* VReSe$_2$S$_2$, 2D slab: PBE (remark: doubtful) IP 5.34 eV
* titanium trichloride (TiCl$_3$), 2D slab: HSE06 (remark: doubtful: this k-mesh is coarse for a metal) IP 7.00 eV
* NiPO3, two-dimensional structure, at the lattice parameters of TiPO3: PBEsol IP 7.10 eV
* HfSeTe, 2D slab, +2% biaxial strain in its plane: r2SCAN (remark: doubtful) IP 5.21 eV
* antimony trisulfide (Sb$_2$S$_3$), 2D slab: LDA IP 5.55 eV
* GeSb$_2$S$_4$, 2D slab: r2SCAN+rVV10 (remark: doubtful) IP 5.16 eV
* HfNBr, sheet: PBE0@PBE IP 7.12 eV
* zinc oxide (ZnO), 2D slab: rVV10 IP 4.74 eV
* Mo2S3Se, sheet, -2.4% biaxial strain in its plane: LDA (remark: doubtful) IP 6.19 eV
* SnSSe, sheet: HSEsol (remark: doubtful) IP 6.38 eV
* As$_4$S$_3$Se$_3$, 2D slab, on the lattice of Sb4S3Se3: TPSS (remark: doubtful) IP 5.74 eV
* BiSbSe3, sheet, +1.2% biaxial strain in its plane: LDA (remark: doubtful) IP 5.99 eV
* Mo$_4$S$_6$TeSe, 2D slab, +1.5% biaxial strain in its plane: PBE (remark: doubtful) IP 5.95 eV
* WMoS$_4$, 2D slab: HSE06 IP 6.25 eV
* WMoSe$_4$, 2D slab, +1.5% biaxial strain in its plane: PBE IP 5.25 eV
* In$_4$Se$_3$S, 2D slab: PBE (remark: doubtful) IP 5.98 eV
* CdAs$_2$SnS$_6$, 2D slab: optB88-vdW IP 6.16 eV
* Zr2S3Se, sheet: r2SCAN IP 7.01 eV
* ZrS2, sheet, -0.75% uniaxial strain along a shortest lattice vector: LDA IP 6.44 eV
* InGaSSe, 2D slab, -0.75% biaxial strain in its plane: PBEsol (remark: doubtful) IP 5.61 eV
* WSSe, 2D slab: r2SCAN (remark: doubtful) IP 5.97 eV
* BiSbTe$_3$, 2D slab: LDA IP 5.31 eV
* molybdenum diselenide (MoSe$_2$), 2D slab, -1.5% biaxial strain in its plane: HSE06 IP 5.67 eV
* WAsBr, 2D slab, +2% biaxial strain in its plane: r2SCAN (remark: doubtful) IP 6.01 eV